Calculated properties

Task: estimate the DFT (r2SCAN) result for Zr2AgN [Cmcm].
Answer: closest Zr–N contact distance 2.24 Å and shortest Ag–Ag bond length 2.75 Å

Q: What does r2SCAN+rVV10 give for Cr2S3 [R-3m]?
A: The V/N is 19 Å³ per atom.

Task: estimate the r2SCAN+rVV10 result for Ge<sub>2</sub>SiAs<sub>3</sub> [No. 12].
Answer: bulk-to-shear modulus ratio 1.39, longitudinal wave velocity 3.73 km/s, transverse sound velocity 2.26 km/s, average elastic wave velocity v<sub>m</sub> 2.49 km/s, T<sub>Debye</sub> 260 K and κ<sub>L</sub>,min 0.56 W/(m K)

Task: estimate the DFT (r2SCAN) result for Pu<sub>2</sub>BrF<sub>4</sub> [No. 166].
Answer: μ_Pu 4.84 μB

Q: What does r2SCAN+U give for KCo(SeO<sub>4</sub>)<sub>2</sub> [No. 12]?
A: The total magnetic moment per atom is 0.0 μB per atom.

Q: What does hybrid DFT (HSE06) give for Ba<sub>3</sub>ScAs<sub>3</sub> [No. 14]?
A: The computed bandgap energy is 1.9 eV.

Task: estimate the DFT (r2SCAN) result for MoAs2 [C2/m].
Answer: shortest As–As bond length 2.44 Å and closest Mo–As contact distance 2.58 Å

Q: What does DFT (r2SCAN) give for Sr<sub>2</sub>Pt<sub>4</sub>Ge<sub>3</sub>As [No. 115]?
A: The interband part of Im ε(ω) at a photon energy of 3 eV is 6.7 and the interband part of Im ε(ω) at a photon energy of 5 eV is 6.6.

Q: What does DFT (r2SCAN) give for Sc2VCo3 [R-3m]?
A: The interband part of Im ε(ω) at a photon energy of 3 eV is 17 and the interband part of Im ε(ω) at a photon energy of 5 eV is 8.8.

Q: What does r2SCAN+rVV10 shifted to the HSE06 gap give for C14H19NO2 [P21]?
A: The RI at 589 nm (vibration direction 47° from a) is 1.58, the RI at 589 nm (along b) is 1.75 and the RI at 589 nm (27° from the c axis) is 1.84.

Q: What does DFT (r2SCAN) give for Ti<sub>6</sub>BTe<sub>2</sub> [No. 189]?
A: The mass density is 6.14 g/cm^3.

Task: estimate the r2SCAN+U result for KMoF<sub>6</sub> [No. 71].
Answer: m*<sub>h</sub>,∥c 41 m0